{"compound": "Hf3ZrC4", "space_group": "P4/mmm", "system": "Sc substituting for Hf (site 1 of 2), 1 in 12", "method": "r²SCAN", "remark": "doubtful", "substitution energy [eV]": 1.08}
{"compound": "CaPdCuZn", "space_group": "R3m", "system": "Sr substituting for Ca, 1 in 8", "method": "GGA-PBEsol", "substitution energy [eV]": 0.10}
{"compound": "Zr3NiCu2Al3", "space_group": "P31m, #157", "system": "Fe replacing Cu (Fe_Cu), substituted fraction x = 1/6", "method": "r²SCAN", "substitution energy [eV]": 0.68}
{"compound": "TaMo3S6Se2", "space_group": "P-6m2, #187", "system": "As replacing S (As_S) (site 3 of 3), substituted fraction x = 1/18", "method": "LDA", "remark": "doubtful: it includes the strain energy of another functional's geometry", "substitution energy [eV]": 1.91}
{"compound": "Ag2CuSbS4", "space_group": "I-42m, #121", "system": "P replacing S (P_S), substituted fraction x = 1/16", "method": "HSE", "substitution energy [eV]": 1.48}
{"compound": "MgZn7S5Se3", "space_group": "Cm, #8", "system": "As replacing S (As_S) (site 3 of 5), substituted fraction x = 1/10", "method": "GGA-PBEsol", "substitution energy [eV]": 2.27}
{"compound": "Zn2AlNO2", "space_group": "Cmc2_1, #36", "system": "Ga replacing Al (Ga_Al), substituted fraction x = 1/6", "method": "LDA", "remark": "doubtful: it includes the strain energy of another functional's geometry", "substitution energy [eV]": 2.32}
{"compound": "MgRh2Bi4", "space_group": "R-3m", "system": "Ag substituting for Mg, 1 in 4", "method": "HSE", "substitution energy [eV]": 1.04}